Calculated properties

With DFT (PBEsol), we obtain for Ti at the Σ5 symmetric tilt grain boundary on the (310) plane with [001] tilt axis in fcc Ir (1 solute atom per 0.94 nm²) (remark: the same calculation in r2SCAN missed its lab check) a min E_seg vs. substitutional solute in bulk Ir (E_seg < 0: segregation favored) of -0.22 eV.